* BiMnRuO6 [P42nm]: HSE06 hybrid DFT computed minimum direct energy gap 0.79 eV
* orthorhombic Ti<sub>3</sub>AgZn<sub>4</sub> [Pmmm]: r2SCAN meta-GGA plasma frequency ω<sub>p</sub> 2.24 eV, root-mean-square Fermi velocity 2.22 ×10⁵ m/s, product of electrical resistivity ρ and carrier mean free path λ 24.0 ×10⁻¹⁶ Ω m², minimum unscreened plasma frequency 1.86 eV, largest principal value of ω<sub>p</sub> 2.58 eV, ρλ product along the best axis 18.1 ×10⁻¹⁶ Ω m²
* tetragonal La<sub>2</sub>As [I4/mmm]: r²SCAN+rVV10 fractional change in magnetic moment per fractional change in volume 1.55, incompressibility K 62.9 GPa
* Hf2I3Br3 [P-62m]: r²SCAN+rVV10 number of electrons in occupied 5d states per Hf atom 2.7, occupied Hf 5d band centre relative to the VBM -4.19 eV, number of electrons in occupied 5p states per I atom 5.2, occupied I 5p band centre relative to the VBM -4.43 eV, number of electrons in occupied 4p states per Br atom 5.3, occupied Br 4p band centre relative to the VBM -5.08 eV
* cubic Lu<sub>4</sub>NiGa<sub>12</sub> [Im-3m]: r2SCAN meta-GGA volume-normalised absorption cross-section of a small spherical particle in water over 400–700 nm 10 μm²/μm³, volume-normalised absorption cross-section of a small spherical particle in water over 700–1350 nm 3.2 μm²/μm³
* orthorhombic Ti<sub>5</sub>VIr<sub>4</sub> [Pmma]: r2SCAN meta-GGA density 11.7 g/cm³
* cubic TiRhZnAl [F-43m]: r2SCAN meta-GGA plasma frequency ω<sub>p</sub> 0.53 eV, root-mean-square Fermi velocity 1.35 ×10⁵ m/s, product of electrical resistivity ρ and carrier mean free path λ 259 ×10⁻¹⁶ Ω m²
* cubic HfTiMnRh [F-43m]: r2SCAN meta-GGA ε<sub>2</sub> at 0.5 eV excluding the intraband (Drude) term 62, ε<sub>2</sub> at 0.75 eV excluding the intraband (Drude) term 40, ε<sub>2</sub> at 1 eV excluding the intraband (Drude) term 31, ε<sub>2</sub> at 1.25 eV excluding the intraband (Drude) term 32, ε<sub>2</sub> at 1.5 eV excluding the intraband (Drude) term 35, ε<sub>2</sub> at 2 eV excluding the intraband (Drude) term 32